{"formula": "CuBSSe", "sg": "Cc", "xc": "HSE06", "shortest interatomic distance [angstrom]": 1.940}
{"formula": "MgLiCl2Br", "sg": "P2_1/m", "xc": "HSE06", "shortest interatomic distance [angstrom]": 2.382}
{"formula": "Sr2ZnPAs", "sg": "P21/m", "xc": "HSE06", "shortest interatomic distance [angstrom]": 2.279}
{"formula": "Al2GaN3", "sg": "Cc", "xc": "HSE06", "shortest interatomic distance [angstrom]": 1.883}
{"formula": "PbLi2O3", "sg": "C2/c", "xc": "HSE06", "shortest interatomic distance [angstrom]": 2.114}
{"formula": "MoZnO4", "sg": "P2/c", "xc": "HSE06", "shortest interatomic distance [angstrom]": 1.756}
{"formula": "TiIn2F6", "sg": "C2/m", "xc": "PBEsol", "shortest interatomic distance [angstrom]": 1.865}
{"formula": "Pt3V", "sg": "P2_1/m", "xc": "r2SCAN", "shortest interatomic distance [angstrom]": 2.639}
{"formula": "AlBN2", "sg": "Pc", "xc": "HSE06", "shortest interatomic distance [angstrom]": 1.455}
{"formula": "Cu2PdPt8", "sg": "C2/m", "xc": "r2SCAN", "shortest interatomic distance [angstrom]": 2.653}
{"formula": "TaCs2Br2I4", "sg": "C2/m", "xc": "PBEsol", "shortest interatomic distance [angstrom]": 2.535}
{"formula": "GaIn2BiS6", "sg": "P2_1/m", "xc": "r2SCAN", "shortest interatomic distance [angstrom]": 2.247}